{"compound": "Sc at a (10-11)[1-210] STGB in hcp Ru", "system": "with 1.52 solute atoms per square nanometre", "method": "PBEsol", "remark": "the same calculation in r2SCAN missed its lab check", "segregation energy from its most stable site in bulk Ru (negative if bound) (most stable site) [eV]": -0.49}